Computed values

Cr<sub>4</sub>As<sub>3</sub>P [Pmm2, orthorhombic] / DFT-r2SCAN (remark: metallic, and in good metals electrons carry most of the heat) / ratio of bulk modulus to shear modulus: 1.71 / longitudinal sound velocity: 5.63 km/s / transverse elastic wave velocity v<sub>t</sub>: 3.23 km/s / Debye-averaged speed of sound: 3.59 km/s / Debye temp.: 422 K / minimum lattice thermal conductivity: 1.1 W/m·K
AgSbF<sub>6</sub> [Ia-3, cubic] / DFT-r2SCAN / ratio of bulk modulus to shear modulus: 2.84 / longitudinal sound velocity: 3.25 km/s / transverse elastic wave velocity v<sub>t</sub>: 1.59 km/s / Debye-averaged speed of sound: 1.79 km/s / Debye temp.: 219 K / minimum lattice thermal conductivity: 0.61 W/m·K